Calculated properties

| compound | system | method | remark | result |
|---|---|---|---|---|
| Sc(0001) on KBr(110) (rock salt structure) | - | r2SCAN+rVV10 | this method failed a lab check: a work of adhesion's change between two substrates | work of separation (WoS) 0.56 J/m²; Wad (capped at 2γ_metal) 0.56 J/m²; angle of contact 129 degrees |
| indium replacing silicon at the interface between TiN(001) and Si(001) | 0.67×10¹⁴ cm⁻² | r2SCAN | an idealized interface; this method failed its lab check | E_seg (from bulk Si) -1.68 eV; n-type SBH modulation by the interfacial dopant, relative to the undoped contact 0.06 eV |